SnPb2SrO in P4/mmm was studied in r²SCAN, where its density ρ equals 8.223 g/cm³, its average nearest-neighbor distance equals 2.716 angstrom, its unit cell dimension a equals 5.110 angstrom, its unit cell dimension c equals 4.924 angstrom, its mean Sr–neighbor distance (2 nearest neighbors) equals 2.462 angstrom and its mean Pb–neighbor distance (2 nearest neighbors) equals 2.555 angstrom.
Within PBEsol, Pd8Pt2NbTa in C2/m (uniaxial ε_[100] = +4.5%, ε⊥ = 0) is found to have a N(E) within ~0.4 eV of EF of 0.659 states/eV per atom, an elastic strain energy of 27.10 meV atom⁻¹ and a uniaxial stress (tension positive) of 12.34 GPa.
Within PBEsol, Na3SbS2Se2 in Fmm2 (remark: without LO-TO splitting) is found to have a highest Γ-point phonon frequency of 367 cm-1.
FeCo2Ga in Fm-3m (+1.5% uniaxial strain along [111]) was studied in CHGNet 0.3.0 (machine-learned potential), where its lowest optical-branch frequency at the BZ center (negative for an imaginary mode) equals 131.6 cm-1.
Within HSEsol, V2MoAu in P4/mmm is found to have a N(E) within ~0.2 eV of EF of 0.812 states/eV per atom, an average vF of 3.421 10⁵ m/s, a GH of 66.74 GPa, an isotropic Young's modulus in the Voigt–Reuss–Hill (VRH) scheme of 182.7 GPa, a second-order elastic constant C11 of 349.6 GPa and a second-order elastic constant C12 of 186.5 GPa.
Zn3HgSeTe3 in R3m (in the unit cell of HgZn3STe3) was studied in Hartree-Fock, where its computed band-gap energy equals 6.6 eV.
Within HISS+SOC, In5NP3As in Imm2 (-3% uniaxial deformation along [100]) is found to have an average volume per atom of 23 Å³ per atom.
SnV4C2Se in P-6m2 was studied in PBEsol, where its lowest optical-branch frequency at the BZ center (negative for an imaginary mode) equals 85.76 cm-1, its basal-plane ρe-ph at 300 K equals 25.84 μΩ·cm, its phonon-induced electrical resistivity in the c direction at 300 K equals 66.38 μΩ·cm, its electron-phonon coupling constant λ equals 0.443 and its electron mean free path λ (300 K) equals 4.165 nm.
Ag3K3P2 in R-3m was studied in r²SCAN-L, where its directional harmonic mean hole mass ⟨1/mh*⟩⁻¹ equals 0.641 m_0.
Within r²SCAN, TiZrHf2N4 in Cmmm is found to have a unit cell dimension a of 6.316 angstrom, a lattice parameter b of 8.943 angstrom, a unit cell dimension c of 3.166 angstrom, a density ρ of 10.25 g/cm³ and an average nearest-neighbor distance of 2.212 angstrom.
Within MACE-MPA-0 (machine-learned potential), AlLaSeS in Pm (remark: without LO-TO splitting) is found to have a highest Γ-point phonon frequency of 273 cm-1.
Within MS-B86bl, TaPt in P4/nmm is found to have a N(E) within ~0.2 eV of EF of 0.449 states/eV per atom and an average vF of 5.714 10⁵ m/s.
Within r²SCAN, Al2GaN2P in P3m1 (-1.5% uniaxial deformation along [11-20]) (remark: doubtful) is found to have an electron-phonon resistivity at 300 K of 30 μΩ·cm.
Within r²SCAN+D3(BJ), Nb4C2SeSTe2 in Cm (+1.5% biaxial strain parallel to (100), zero out-of-plane strain) is found to have a lowest optical-branch frequency at the BZ center (negative for an imaginary mode) of 93.74 cm-1.
Within HSE06, TaNi2 in Cmmm (remark: without LO-TO splitting) is found to have a highest Γ-point phonon frequency of 224 cm-1.
KRb2Nb3O9 in P3m1 was studied in PBEsol, where its average volume per atom equals 13 Å³ per atom.